Simulation summary

1. PtPdTe3Se, neutral Se vacancy in a sheet, 24-atom cell: rVV10 (remark: doubtful) electron work function 5.5 eV
2. cadmium telluride: M06-SX calculated widest gap in the density of states around E_F 1.581 eV, calculated E_LUMO − E_HOMO 1.581 eV; vs measured: band gap 1.5 eV (zinc blende)
3. MgPd2Ga in No. 225, neutral Pd-on-Mg antisite, relative to the pure elements, supercell of 32 atoms: LDA (remark: doubtful: it includes the strain energy of another functional's geometry) defect formation enthalpy ΔH_f 1.0 eV
4. ZrAuInSn in Pmmm: r2SCAN lattice constant a 4.165 angstrom, b-axis length 4.366 angstrom, c lattice constant 4.586 angstrom
5. Pd2Ni3GeSi3 in No. 38, (010) face, t_film = 21.5 Å: PBEsol average nearest-neighbor distance ⟨d_NN⟩ 2.368 angstrom, slab thickness between the outermost nuclei 20.47 angstrom, separation of the closest pair of atoms 2.238 angstrom
6. Ba3SrBi4O10 in Pmc21: PBEsol formation enthalpy -2.0 eV/atom
7. Y2Ir4RhB4 in No. 69, neutral Rh-on-Ir antisite (site 1 of 2), relative to the pure elements, supercell of 33 atoms: MS-B86bl (remark: doubtful: it includes the strain energy of another functional's geometry) defect formation enthalpy ΔH_f -0.2 eV
8. Sc3Ag2Ga4 in No. 12, (010) face, t_film = 8.8 Å: HISS calculated bandgap energy 0.0 eV